At the DD-RSH-CAM level, chlorine replacing tellurium in rhombohedral Sb2Te3 [R-3m] (lattice site of multiplicity 3 and Wyckoff letter a, bonded to 6 Sb, bond lengths averaging 3.17 Å) shows a distance from the Cl atom to its nearest neighbour, Sb (charge +1) of 3.19 Å and a displacement of the Cl atom from the lattice site (charge +1) of 0.02 Å.